First-principles data

DFT (PBEsol) predicts that the point defect Nb_V (15-fold site) in V3C (space group No. 63) (1 out of 18) has a mean density of states in a window of roughly ±0.4 eV centred on EF of 0.570 states/eV per atom.
HSE06 hybrid DFT predicts that a (110) film of CoPt2Cu (about 8 Å thick, with rhodium in place of the outermost cobalt) has a work function of 5.08 eV.
r2SCAN meta-GGA gives the (100) orthorhombic RuB2 surface (7.1 Å thick) a specific surface energy of 2.72 J/m2.
DFT-LDA predicts that the point defect V_Hg^0 (site 1 of 2) in HgZn2S3 (space group No. 146) (24 atoms per supercell) has a computed largest spacing between adjacent energy levels near the Fermi level of 1.064 eV and a computed E_LUMO − E_HOMO of 0.000 eV.
PBEsol+DMFT predicts that Si substituting for Al in In2CrAlO6 (space group R3) (1 in 4) has a largest lasting magnetic moment of any d shell in the paramagnetic regime of 2.962 Bohr magnetons and a largest equal-time local magnetic moment of any d shell of 3.078 Bohr magnetons.
SevenNet-0+D3(BJ) (machine-learned potential) predicts that Bi2Si2O7 (space group No. 12) has a wavenumber of the lowest-lying optical phonon at the Brillouin zone centre (negative if imaginary) of 52.38 1/cm.
r2SCAN meta-GGA predicts that Sr3Pd6Sn3AsP2 (space group No. 42) has a cell volume per atom of 21.1 A^3/atom.
PET-OMat-S (machine-learned potential) gives Na2Cd2PBi (space group No. 8) a cell volume per atom of 26.6 A^3/atom.